| compound | case | functional | remark | result |
|---|---|---|---|---|
| amorphous InGaZnO4 of low density (4.75 g/cm³) | O atom (bonded to 1 Ga and 3 Zn; 3.48 Å from the defect) at interstitial H (charge +1; as a hydroxyl; nearest metals Ga at 2.6 Å, In at 2.8 Å, Ga at 2.9 Å, Zn at 3.0 Å and Zn at 3.4 Å) | HSE06 on r2SCAN geometries | such values missed their lab check; a learned potential made the glass | quadrupole coupling C_Q of ¹⁷O -1.72 MHz |
| non-crystalline In-Ga oxide of metal composition In:Ga = 1:2 | O atom (bonded to 1 In and 2 Ga; 3.82 Å from the defect) at interstitial H (charge +1; as a hydroxyl; nearest metals Ga at 2.4 Å, Ga at 2.4 Å, Ga at 2.7 Å, Ga at 2.8 Å and Ga at 3.0 Å) | r2SCAN meta-GGA | such values missed their lab check; a learned potential made the glass; includes a lasting rearrangement of the glass; the sign means little, as η is near 1 | quadrupole coupling C_Q of ¹⁷O 4.68 MHz; field-gradient asymmetry η 0.98 |